Computed values

Calculations on a Ga atom (bonded to 4 O at 1.85 to 1.86 Å) in amorphous mixed oxide of indium, gallium and zinc in the atomic proportions 1:4:1 (no defects, quench #6) with HSE06 on r²SCAN geometries (remark: such values missed their lab check; a learned potential made the glass) yield a C_Q (e²qQ/h) of ⁷¹Ga of -11.6 MHz.